Calculated properties

MACE-MPA-0 (machine-learned potential) run on cadmium germanium nitride (space group I-42d) finished: C44 = 95.35 GPa, ν_VRH = 0.310, polycrystalline longitudinal sound velocity = 5.918 km/s, aggregate shear-wave velocity V_S = 3.106 km/s, θ_D^el = 434.2 K
GGA-PBEsol run on LaBiO2Te (space group P2_1/m) finished: volume per atom = 22.6 Å^3/atom
SCAN+rVV10 run on Sr2PdLiAs2 (space group Pmma) finished: density of electronic states g(E) within roughly 0.4 eV on either side of the Fermi level = 0.285 states/eV per atom
PBEsol+DMFT run on Ti5Pt3 intermetallic (space group P4/mmm) finished: maximum dynamically screened moment of a d shell in the paramagnetic state = 0.290 Bohr magnetons, maximum instantaneous local moment of a d shell = 1.637 Bohr magnetons, quasiparticle mass renormalization = 1.182
GGA-PBEsol run on lanthanum gold oxide LaAuO3 (space group Ama2) finished: G_Hill = 50.09 GPa, E_Hill = 131.0 GPa, ν_VRH = 0.308, polycrystalline longitudinal sound velocity = 4.579 km/s, aggregate shear-wave velocity V_S = 2.412 km/s
r²SCAN run on Fe8Co4PbGe3 (space group P-43m) finished: formation enthalpy = 0.04 eV/atom
TASK run on Rb2CaSe2O8 (space group R-3m) finished: computed smallest direct gap = 5.906 eV
rev-vdW-DF2 run on WMo3Se3Te5 (space group P3m1), (0001) in-plane biaxial strain of +3%, no out-of-plane cell relaxation finished: average nearest-neighbour interatomic distance = 2.666 Å, smallest first-neighbour distance of tungsten = 2.741 Å, largest W–ligand distance in the first coordination shell = 2.741 Å